Q: What does GGA-PBEsol give for intermetallic Hf2In5 (P4/mbm) (cell and coordinates from the r²SCAN meta-GGA)?
A: The product of bulk resistivity and electron mean free path for current along a, with constant mean free path is 47.7 ×10⁻¹⁶ Ω m², the c-axis ρ₀λ figure of merit in the constant-mean-free-path approximation is 10.3 ×10⁻¹⁶ Ω m² and the ρλ (constant λ, from direction-averaged σ) is 21.5 ×10⁻¹⁶ Ω m².

Q: What does LAK give for yttrium rhenium silicide (YRe4Si2) (P42/mnm) (cell and coordinates from the r²SCAN meta-GGA)?
A: The product of bulk resistivity and electron mean free path for current along a, with constant mean free path is 23.1 ×10⁻¹⁶ Ω m², the c-axis ρ₀λ figure of merit in the constant-mean-free-path approximation is 11.0 ×10⁻¹⁶ Ω m² and the ρλ (constant λ, from direction-averaged σ) is 16.9 ×10⁻¹⁶ Ω m².

Q: What does r²SCAN + spin-orbit coupling give for nickel palladium telluride (NiPdTe) (Pnma) (r2SCAN-optimized geometry with lattice parameters b < c < a)?
A: The product of bulk resistivity and electron mean free path for current along a, with constant mean free path is 23.3 ×10⁻¹⁶ Ω m², the ρλ along the b axis at constant λ is 12.4 ×10⁻¹⁶ Ω m², the c-axis ρ₀λ figure of merit in the constant-mean-free-path approximation is 19.4 ×10⁻¹⁶ Ω m² and the ρλ (constant λ, from direction-averaged σ) is 17.2 ×10⁻¹⁶ Ω m².

Q: What does HSE06 give for intermetallic ScPdGa (Pnma) (r2SCAN-relaxed structure, b < a < c)?
A: The product of bulk resistivity and electron mean free path for current along a, with constant mean free path is 9.67 ×10⁻¹⁶ Ω m², the ρλ along the b axis at constant λ is 14.2 ×10⁻¹⁶ Ω m², the c-axis ρ₀λ figure of merit in the constant-mean-free-path approximation is 20.2 ×10⁻¹⁶ Ω m² and the ρλ (constant λ, from direction-averaged σ) is 13.4 ×10⁻¹⁶ Ω m².

Task: estimate the r²SCAN + spin-orbit coupling result for intermetallic HgCd2 (I4/mmm) (cell and coordinates from the r²SCAN meta-GGA).
Answer: product of bulk resistivity and electron mean free path for current along a, with constant mean free path 11.7 ×10⁻¹⁶ Ω m², c-axis ρ₀λ figure of merit in the constant-mean-free-path approximation 11.9 ×10⁻¹⁶ Ω m² and ρλ (constant λ, from direction-averaged σ) 11.8 ×10⁻¹⁶ Ω m²

Task: estimate the r²SCAN + spin-orbit coupling result for rutile-type TaO2 (cell and coordinates from the r²SCAN meta-GGA) (remark: the lattice has imaginary phonons at 295 K in one or more functionals).
Answer: product of bulk resistivity and electron mean free path for current along a, with constant mean free path 23.9 ×10⁻¹⁶ Ω m², c-axis ρ₀λ figure of merit in the constant-mean-free-path approximation 6.35 ×10⁻¹⁶ Ω m² and ρλ (constant λ, from direction-averaged σ) 12.4 ×10⁻¹⁶ Ω m²

Q: What does r²SCAN + spin-orbit coupling give for calcium platinum germanide (CaPt2Ge2) (P4/nmm) (cell and coordinates from the r²SCAN meta-GGA)?
A: The product of bulk resistivity and electron mean free path for current along a, with constant mean free path is 10.3 ×10⁻¹⁶ Ω m², the c-axis ρ₀λ figure of merit in the constant-mean-free-path approximation is 104 ×10⁻¹⁶ Ω m² and the ρλ (constant λ, from direction-averaged σ) is 14.7 ×10⁻¹⁶ Ω m².

Task: estimate the r²SCAN result for intermetallic Nb5GaSn2 (I4/mcm) (cell and coordinates from the r²SCAN meta-GGA).
Answer: product of bulk resistivity and electron mean free path for current along a, with constant mean free path 27.2 ×10⁻¹⁶ Ω m², c-axis ρ₀λ figure of merit in the constant-mean-free-path approximation 15.4 ×10⁻¹⁶ Ω m² and ρλ (constant λ, from direction-averaged σ) 21.7 ×10⁻¹⁶ Ω m²